r2SCAN+rVV10//rev-vdW-DF2 run on CHCHCCHCHC* decomposition to CCHCHCCHC* + H* on the Si termination of C49-TiSi₂(021) in the a < c < b cell setting (remark: not checked against measurements; the surface itself rearranges) finished: reaction energy with each species adsorbed separately = 0.45 eV
HSE06 ΔSCF on r2SCAN+rVV10 geometries run on bare, unpassivated (001) surface of the monoclinic polymorph of HfO₂, C atom (bonded to 2 H, O and C) of intact adsorbed EtOH, surface coverage 0.95 nm⁻² (remark: its lab check passed, but had no case like this; the surface is metastable, as it has a lower form; at best metastable, as a reacted form is lower) finished: C 1s XPS binding energy referred to the vacuum level of the surface before adsorption and calibrated to a single measured peak = 292.68 eV
transition-state theory on r2SCAN+rVV10 run on a-SiO₂ with a surface OH coverage of 4.1 per nm², reaction O-H* + HfCl4 → O-HfCl3* + HCl at a full inhibitor layer of 1,3-diisopropylimidazol-2-ylidene (bound by IiPr + H* → C9H17N2*; 0.7 per nm²), at a gas pressure of 10 Pa, in a 1.45 nm² simulation cell (remark: not checked against measurements; one patch of a glass that a learned potential made; the slab has a lower form; with estimated vibrations) finished: log10(net TOF / s⁻¹) at 150 °C, without competing reactions = -0.8, log10(net TOF / s⁻¹) at 250 °C, without competing reactions = 1.9, log10(net TOF / s⁻¹) at 350 °C, without competing reactions = 3.5
optB88-vdW on rev-vdW-DF2 geometries run on bare Ag(111), ordered monolayer of the phosphonic acid C18H39O3P (R-PO(OH)2 → RPO3H* + ½ H2, R = octadecyl), 4.63 molecules per nm², 1 per cell (remark: not checked against measurements) finished: ΔE_rxn per molecule (vs uncoated surface + gas, negative if favourable) = -3.28 eV